Computed values

| formula | space group | theory | result | experiment |
|---|---|---|---|---|
| Pd-Cu-Ag compound Pd<sub>5</sub>CuAg<sub>4</sub> | P4/mmm | DFT-r2SCAN | permittivity at 633 nm (ε1) -7.0; permittivity at 633 nm (ε2) 14 | - |
| alpha-Al2S3 | P61 | DFT-r2SCAN | theoretical least direct gap 3.76 eV | band gap = 4.1 eV |